Calculated properties

formula & space group & system & theory & remark & ionization energy [eV] \\
\hline
HfS2Te2Zr & - & 2D sheet & mBEEF & - & 5.37 \\
As3Ga3InP & P1, triclinic & (010) facet, 8.1 Å film & DFT-LDA & - & 5.25 \\
Mo2SSe3 & - & 2D sheet & r2SCAN+D3(BJ) & doubtful & 5.85 \\
Se2Te3Zn5 & Imm2, orthorhombic & (100) facet, 4.2 Å film & HSE12+SOC & - & 6.24 \\